Calculations on polar orthorhombic (Pca21) ZrO<sub>2</sub> with Se on 3.12% of the anion sites (stress-free, Zr32O62Se2 cell) with DFT-LDA yield a mean static permittivity (at fixed strain) of 27.7, a static permittivity along the long axis a (at fixed strain) of 23.0, a static permittivity along b (at fixed strain) of 27.6 and a static permittivity along the polar axis c (at fixed strain) of 32.3.
With r²SCAN, we obtain for interstitial B at the Σ5 (210)[001] symmetric tilt grain boundary in CsCl-type NiAl (one B atom per 0.37 nm² of boundary, pulled along its normal at 0 K with the lateral lattice held, 88-site bicrystal 5.7 Å across at its narrowest with boundaries 14 Å apart, strain counted from the clean bicrystal's length, tension positive) (remark: not fully relaxed) a normal stress (at 15% strain) of 12.6 GPa, a normal stress (at 18% strain) of 11.8 GPa and a normal stress (at 21% strain) of 12.5 GPa.
With LAK on r2SCAN geometries, we obtain for a Zn atom (bonded to 4 O at 1.89 to 2.05 Å) in non-crystalline Ga-Zn oxide of metal composition Ga:Zn = 2:1 (defect-free, quenched sample 5) (remark: such values missed their lab check; a learned potential made the glass) a quadrupole coupling C_Q of ⁶⁷Zn of 23.3 MHz.
Calculations on the N–Y complex (NO–YZr) in monoclinic ZrO<sub>2</sub> (in its lowest form at each charge) with DD-r2SCAN (remark: the supercell may bias an open shell's anisotropy; not checked against measurements) yield a lowest principal value of the elastic dipole (positive if it expands the crystal) (charge +1, Fermi level at the valence band top) of 7.6 eV, a middle principal value of the elastic dipole (positive if it expands the crystal) (charge +1, Fermi level at the valence band top) of 12.1 eV and a highest principal value of the elastic dipole (positive if it expands the crystal) (charge +1, Fermi level at the valence band top) of 17.6 eV.
Calculations on the elementary step Si<sub>2</sub>H<sub>6</sub>* → SiH<sub>3</sub>SiH<sub>2</sub>* + H* on the Si termination of tetragonal WSi<sub>2</sub>(112) at 12.9 nm⁻² O precoverage (1.24 nm² cell) with r2SCAN+rVV10//rev-vdW-DF2 (remark: the same calculation in rev-vdW-DF2 missed its lab check on clean surfaces' barriers; the surface itself rearranges; may include a further rebuilding of the surface; it binds differently on the clean surface) yield an energy of the transition state less that on the clean surface, both relative to the gas of 0.71 eV.
Calculations on the reaction AlH3(N(CH3)3)* → AlH2(N(CH3)3)* + H* on Al-terminated θ-CuAl2(001) precovered with 1.1 hfac per nm² (1.83 nm² cell, hfac: hexafluoroacetylacetonate) with harmonic transition-state theory on rev-vdW-DF2 (remark: this method missed its lab check on clean surfaces' barriers; may be too fast, as any rise to the separated fragments isn't counted) yield a log10 of the forward rate constant in s⁻¹ (200 °C) of 9.3, a log10 of the forward rate constant in s⁻¹ (300 °C) of 10.0, a log10 of the forward rate constant in s⁻¹ (400 °C) of 10.5 and a log10 of the reaction probability per collision from the gas (300 °C, if the layer doesn't block it) of 0.0.
Calculations on a Zn atom (bonded to 4 O; 2.30 Å from the defect) at two interstitial H from a split H2 (charge 0; as one H on metal and a hydroxyl; the metals nearest to either H are In at 1.8 Å, Zn at 2.3 Å, Zn at 2.4 Å, In at 2.8 Å and In at 2.8 Å) in non-crystalline In-Zn oxide of metal composition In:Zn = 5:1 with r²SCAN (remark: not checked against measurements; a learned potential made the glass; with the core hole its sign may differ) yield an initial-state Zn 1s binding-energy shift (relative to its element's mean in the defect-free film) of -0.04 eV and an initial-state Zn 1s binding-energy shift (relative to the same atom without the defect) of -0.03 eV.
With optB88-vdW//rev-vdW-DF2, we obtain for the reaction CH3OH* → CH3* + OH* on Al/Ru-terminated RuAl(110) (remark: not checked against measurements) a reaction energy (each species adsorbed separately) of -0.97 eV.
Calculations on the cross-layer V_Se–Cl_Se complex in freestanding single-layer 2H-MoSe<sub>2</sub> with HSE (remark: such sites, shapes and spins missed their lab check) yield a distance from the Cl atom to its nearest neighbour, Mo (charge -1) of 2.41 Å and a Bader charge of the Cl atom (charge -1) of -0.61 e.
Calculations on the reaction O-Zr(C5H5)(NMe2)2* + H2 → O-ZrH(C5H5)(NMe2)* + HNMe2 (co-reactant's ligand exchange; following O-H* + ZrCp(NMe2)3 → O-Zr(C5H5)(NMe2)2* + HNMe2; the grafted Zr is bonded to one O of the surface) on α-cristobalite SiO<sub>2</sub>(101) with a single-silanol density of 4.9 nm⁻² (1.63 nm² cell) with HSE06-D3(BJ)//r2SCAN+rVV10 (remark: r2SCAN+rVV10 missed its lab check on barriers) yield an activation barrier (from the adsorbed state) of 1.01 eV and a transition-state energy (relative to the separated reactants) of 0.91 eV.
Calculations on the Li–N complex (LiGa–NO) in β-Ga<sub>2</sub>O<sub>3</sub> (charge +1, spin 1, on the Ga site with 4 O at a mean 1.84 Å and the O site with 3 Ga at a mean 1.91 Å, about C1 symmetry, nucleus: Ga with 5 O at 1.92 to 2.04 Å and 1 N at 2.20 Å, 2.2 Å from the atom with the most spin) with HSE yield a net spin on the atom (in its Voronoi cell) of 0.035 electrons, a net s spin on the atom (in its PAW sphere) of 0.005 electrons, a net p spin on the atom (in its PAW sphere) of 0.014 electrons and a net d spin on the atom (in its PAW sphere) of 0.015 electrons.
With r²SCAN, we obtain for a C dangling bond (backed by three Si, a C adatom over a second-layer C) with added F near the interface of nitrided SiO2 on the polar faces of 4H-SiC (0.4 Å into the amorphous SiO2 from interface 1, the Si face, (0001), of 4H-SiC against nitrided SiO2) (remark: one site in one model; a metastable level in HSE06; a lower structure may be missing; the same calculation in HSE06 missed its lab check) a transition level above valence band of 4H-SiC (+2/+1) of 0.73 eV.
With ωB97M-V/SMD//B3LYP-D4, we obtain for NH<sub>3</sub>-promoted Si–C hydrolysis in water of Si(OH)F<sub>2</sub>-CH<sub>3</sub> (a cluster model of low-k organosilicate glass) (3 further explicit waters, etchant at 1 mol/L, associative path) (remark: this method missed its lab check) a Gibbs energy barrier at 25 °C (largest rise from the reactants or any minimum reached first) of 147.9 kJ/mol, a log10 of the Eyring rate per bond in s⁻¹ (25 °C, 1 mol/L of etchant) of -13.1 and a log10 of the second-order Eyring rate constant per bond in L mol⁻¹ s⁻¹ (25 °C, dilute limit) of -13.1.
Calculations on the Al–Y complex (AlZr–YZr) in ZrHfO<sub>4</sub> [Pc, no. 7] (an ordered alloy, in its lowest form at each charge) with HSE (remark: the pair may not be bound; not checked against measurements) yield a relaxation volume (charge -2, Fermi level at the valence band top) of 4.5 Å³, a relaxation volume (charge -2, Fermi level at the conduction band bottom) of 1.0 Å³, a slope of the formation energy with tensile biaxial strain in the (001) plane (charge -2, Fermi level at the valence band top) of -76 meV/% and a slope of the formation energy with tensile strain under uniaxial stress along [100] (charge -2, Fermi level at the valence band top) of -10 meV/%.
With RPBE on r2SCAN geometries, we obtain for a Zn interstitial (Zn<sub>i</sub>) in NiSi<sub>2</sub> [Fm-3m, no. 225] (remark: not checked against measurements; it pushes an atom of Si off its site) a solution energy (against bulk Zn) of 3.20 eV.
With r²SCAN, we obtain for a Ru interstitial (Ru<sub>i</sub>) in HfC [Fm-3m, no. 225] (remark: not checked against measurements) a solution energy (against bulk Ru) of 8.67 eV.
With optB88-vdW//rev-vdW-DF2, we obtain for HCl adsorbed on Al-terminated D023-ZrAl3(110) (remark: the same calculation in rev-vdW-DF2 missed its lab check) an adsorption energy (negative if bound) of -0.29 eV.
With r²SCAN, we obtain for an O atom (bonded to 2 In and 3 Zn; to 1 In and 3 Zn without the defect; 3.81 Å from the defect) at interstitial H (charge -1; as a hydroxyl; nearest metals In at 2.6 Å, Zn at 2.7 Å, In at 2.7 Å, Zn at 2.9 Å and Zn at 2.9 Å) in non-crystalline In-Zn oxide of metal composition In:Zn = 1:3 (remark: such values missed their lab check; a learned potential made the glass; it may ionize in a larger cell; metals trap two of the electrons, and in HSE06 such forms are almost never as stable as charge +1; includes a lasting rearrangement of the glass) a quadrupole coupling C_Q of ¹⁷O of -2.87 MHz and a field-gradient asymmetry η of 0.65.
Calculations on an O atom (bonded to 3 Ga; 3.71 Å from the defect) at interstitial H (charge -1; as H on metal; nearest metals In at 1.9 Å, In at 2.0 Å, Ga at 3.0 Å, Ga at 3.2 Å and In at 3.4 Å) in a-InGaZnO (In:Ga:Zn = 2:3:1) with r²SCAN (remark: not checked against measurements; a learned potential made the glass; the structure isn't a minimum in HSE06; usually not the lowest form at this charge; without the cell's charged background, about 0.2 eV higher per unit of positive charge; with the core hole its sign may differ) yield an initial-state O 1s binding-energy shift (relative to its element's mean in the defect-free film) of 0.74 eV and an initial-state O 1s binding-energy shift (relative to the same atom without the defect) of 0.22 eV.
Calculations on the reaction SiH4(g) + H* → SiH3* + H2(g) (exchange with a surface group; the molecule's Si atom gives one of its own H atoms to the leaving group, and takes the surface's) at a surface N adatom on H-covered 2×2 InN(0001) with adsorbed N adatoms (1.30 nm² cell) with HSE06-D3(BJ)//r2SCAN+rVV10 (remark: not checked against measurements) yield an adsorption energy before reaction (negative if bound) of -0.42 eV, a reaction energy (from the separated reactants to the separated products) of -0.49 eV, a reaction energy (from the separated reactants to the adsorbed products, before desorption) of -0.58 eV and a desorption energy of the gaseous product of 0.10 eV.
Calculations on In(CH<sub>3</sub>)<sub>3</sub> + SnCl<sub>4</sub> → In(CH<sub>3</sub>)<sub>2</sub>Cl + Sn(CH<sub>3</sub>)Cl<sub>3</sub> (gas-phase ligand exchange) with PBE0-D3(BJ)//ωB97X-D3(BJ) (remark: not checked against measurements) yield a reaction enthalpy at 298 K of -97.0 kJ/mol.
With LAK on r2SCAN+rVV10 geometries, we obtain for 2H-phase WS<sub>2</sub> (P63/mmc) with 1% I-for-S substitution (dopant concentration 3.7×10²⁰ cm⁻³) (bulk layered crystal, periodic array of neutral dopants, at the undoped r2SCAN+rVV10 lattice, no spin-orbit coupling) (remark: not checked against measurements; its carriers are neither clearly free nor bound) an energy of the conduction valley at 0.25 of the way from K to H relative to the band edge (undoped host) of 0.163 eV.
Calculations on gaseous Hf(C12H28N2Si2)2 (C12H28N2Si2 has SMILES C[Si](C)(C)[N-]C1CCCCC1[N-][Si](C)(C)C) (from the crystal with space group P31, 3 formula units per primitive cell, hypothetical packing copied from the Zr analogue) with rev-vdW-DF2 yield a dipole moment of 0.00 D and a mean Hf-N bond length of 2.048 Å.
Calculations on the cleavage of the Si–Br bond by water, assisted by HF, in the SiH<sub>2</sub>(SiH<sub>3</sub>)–Br cluster model of halogen-etched silicon in aqueous solution (3 further explicit waters, etchant at 1 mol/L, an alternative to the lowest path found, direct path with no adduct) with r2SCAN-D4/SMD//B3LYP-D4 (remark: this method missed its lab check; rough, as a constrained structure stands in for a saddle) yield a Gibbs energy barrier at 25 °C (largest rise from the reactants or any minimum reached first) of 34.6 kJ/mol.
Calculations on an O atom (neighbours Ga at 1.85 Å (which has 4 O), Zn at 1.86 Å (4 O), In at 2.06 Å (5 O); 2.32 Å from the defect) at an O vacancy (charge +2; the missing O was bonded to 1 In, 2 Ga and 1 Zn; nearest metals In at 2.3 Å, Zn at 2.4 Å, Ga at 2.6 Å, Ga at 2.7 Å and Ga at 3.1 Å) in a-InGaZnO (In:Ga:Zn = 3:2:1) (1 eV broadening, energy scale calibrated to ZnO's measured peak) with r2SCAN with a full core hole (remark: such values missed their lab check; a learned potential made the glass) yield an onset of the O K-edge absorption (where the cross-section reaches 0.25 Mb) of 532.24 eV, a centroid of the O K-edge absorption (over 528 to 548 eV) of 538.62 eV, a peak energy of the O K-edge absorption (1st of 2 peaks) of 537.1 eV and a peak energy of the O K-edge absorption (2nd of 2 peaks) of 543.7 eV.
With r²SCAN, we obtain for the P vacancy at the P core of the 30° Shockley partial in InP [F-43m] (Burgers vector 1/6⟨112⟩, line along ⟨110⟩, glide plane (111), core structure: glide set, with its core atoms paired along the line, one defect per 16.7 Å of line) (remark: this method missed its lab check in Si; includes the potential of a charged line, which depends on the cell) a binding energy to the dislocation (positive if they attract, Fermi level at mid-gap, charge -1 at the core and +1 in the bulk) of 1.19 eV, a binding energy to the dislocation (positive if they attract, charge +1) of 0.74 eV and a binding energy to the dislocation (positive if they attract, charge -1) of 1.68 eV.
With r2SCAN on HSE06 geometries, we obtain for Y substituting for Ti (YTi) in anatase TiO<sub>2</sub> (charge 0, spin 1/2, about C2v symmetry, nucleus: O with 2 Ti at 2.14 Å and 1 Y at 2.33 Å, with the most spin) (remark: a lower, rearranged state exists; in a test radical the isotropic part was over 25% off the all-electron value) an isotropic ¹⁷O hyperfine coupling a of -98.1 MHz and an axial ¹⁷O hyperfine coupling b (A∥ = a + 2b) of -124 MHz.
Calculations on Pd migration by the interstitial mechanism in W [Pm-3n] with optB86b-vdW on r2SCAN geometries (remark: not checked against measurements) yield a solution energy at the highest saddle (against bulk Pd) of 7.56 eV.
Calculations on the C–Si complex (CN–SiN) in beta-Si<sub>3</sub>N<sub>4</sub> [P6<sub>3</sub>/m, no. 176] (charge +1, spin 1/2, on the N site with 3 Si at a mean 1.73 Å and the N site with 3 Si at a mean 1.73 Å, about C1 symmetry, nucleus: Si with 3 N at 1.71 to 1.72 Å and 1 Si at 2.21 Å, 2.21 Å from the atom with the most spin) with HSE (remark: this charge is never the stable one; the isotropic part lacks core polarization) yield a principal ²⁹Si hyperfine value (smallest in size) of -15.4 MHz, a principal ²⁹Si hyperfine value (middle in size) of -16.1 MHz and a principal ²⁹Si hyperfine value (largest in size) of -30.6 MHz.
Calculations on gaseous RuCpMe(CO) (name: carbonyl(cyclopentadienyl)(methyl)ruthenium) with G0W0@ωB97X-D3(BJ)//ωB97X-D3(BJ) (remark: not checked against measurements) yield a binding energy of occupied level 19 (counted from the highest, with levels of like energy grouped) of 33.8 eV.
Calculations on the transition state of the gas-phase abstraction GaF3 + GeH3 → GaF2 + GeH3F (doublet path) with ωB97X-D3(BJ) yield a magnitude of the imaginary frequency of 178 cm-1, a Ga-Ge distance (additional bond between the two reactants) of 2.69 Å, a Ga-Ge Mayer bond order (additional bond between the two reactants) of 0.53, a total Hirshfeld charge on the first reactant's atoms of -0.23 e and a net spin population on the first reactant's atoms of 0.63.
With r²SCAN, we obtain for a near-interface Si dangling bond with two Si and one Ge back-bonds in the HfO<sub>2</sub>/SiO<sub>2</sub>/Si-strained Si<sub>0.75</sub>Ge<sub>0.25</sub>(001) stack (0.4 Å into the Si0.75Ge0.25 from interface 1, the upper (001) face of Si0.75Ge0.25 against SiO2, total charge 0, reaction: Si• + HCl → Si-Cl + H) (remark: one path at one site in one model; the released atom ends up bonded, not free; an end point may not be fully relaxed; not checked against measurements) an energy of the initial state relative to the neutral dangling bond alone and HCl in the gas of -0.62 eV and an energy of the transition state relative to the neutral dangling bond alone and HCl in the gas of 0.62 eV.